First-principles data

| Crystal | System | Functional | Remark | Result |
|---|---|---|---|---|
| amorphous 5:1:6 indium-gallium-zinc oxide | In atom (bonded to 6 O at 2.14 to 2.33 Å), quenched sample no. 2, free of defects | LAK on r²SCAN geometries | such values missed their lab check, which had only other elements; a learned potential made the glass; the sign means little, as η is near 1 | ¹¹⁵In NMR quadrupolar coupling parameter C_Q 160 MHz |
| amorphous HfO₂ with 6.7 OH/nm² | HfI4 adsorbed on a full inhibitor layer of acetic acid (bound by AcOH + OH* → C2H3O2* + H2O; 6.7 per nm²), supercell area 1.19 nm², p_gas = 10 Pa | transition-state theory on optB88-vdW//r²SCAN+rVV10 | not checked against measurements; one patch of a glass that a learned potential made; with estimated vibrations | log10 of the equilibrium site occupancy (fraction of sites) by the intact molecule at 250 °C, neglecting reactions -0.2 |
| amorphous SiO2 with 4.1 F per nm² | ligand transfer F* + BCl3 → Cl* + BFCl2, which hands Cl to a top Si atom (originally bonded to 3 O and 1 F), 1.45 nm² cell | RPBE//r²SCAN+rVV10 | r2SCAN+rVV10 missed its lab check on barriers; one patch of a glass that a learned potential made | barrier height measured from the adsorbed state 1.37 eV; transition state energy with respect to the separated reactants 1.71 eV; barrier for the reverse step, starting from the adsorbed products 1.60 eV; effective barrier including desorption, defined as the largest rise from any state to a later state 1.71 eV |
| am-InGaZnO₄ | H atom (neighbours In at 1.78 Å (which has 4 O), In at 2.17 Å (5 O); nearest O at 2.44 and 2.71 Å) at an O vacancy holding two H (charge 0; as two H on metals; the missing O was bonded to 1 In, 1 Ga and 1 Zn; nearest metals Ga at 1.9 Å, Zn at 2.3 Å, In at 2.5 Å, Ga at 2.8 Å and Ga at 3.1 Å) | LAK on r²SCAN geometries | such values missed their lab check, which had only other elements; a learned potential made the glass; includes a lasting rearrangement of the glass | ²H quadrupole coupling constant C_Q 0.060 MHz; EFG tensor asymmetry 0.11 |
| Ru(0001)-(2×2) with 0.25 ML of O in hcp sites | surface Ru atom (bonded to 9 Ru, and to 2 O of the adsorbate; 1.1 Å below the adsorbate-free surface's top heavy atom) beside reacted O2 (split into 2 × O (on Ru)), surface concentration Γ = 0.99 nm⁻² | r²SCAN ΔSCF on r²SCAN+rVV10 geometries | other products may be lower | Ru 3d5/2 core-level binding energy relative to EF (calibrated against one experimental peak) 280.12 eV; Ru 3d5/2 relative binding energy (substrate line set to zero) 0.13 eV; initial-state contribution to the Ru 3d5/2 core-level shift relative to the substrate peak 0.26 eV; final-state (screening) contribution to the Ru 3d5/2 binding energy shift from the substrate line -0.13 eV |
| reaction Hhfac* → hfac* + H* on Ir(211) | Hhfac: hexafluoroacetylacetone (enol), hfac: hexafluoroacetylacetonate | optB88-vdW//rev-vdW-DF2 | not checked against measurements | ΔrE for separately adsorbed species -0.39 eV |
| atomic I adsorbed on Si/Ti-terminated Ti5Si3(0001) | - | rev-vdW-DF2 | the program warned about an electronic state | change in zero-point energy upon adsorption 0.02 eV; net QTAIM charge on the adsorbate -0.59 e; adsorption-induced work function change at a coverage of one adsorbate per 1.44 nm² -0.05 eV; highest harmonic vibrational frequency of the adsorbate 110 1/cm |
| one bromine atom on suspended monolayer 1H-WS₂ with a single top-side sulfur vacancy | at the penetration transition state | RPBE-D3(0) on r²SCAN+rVV10 geometries | bonds of the sheet break open | net spin magnetic moment μs 1 μ_B |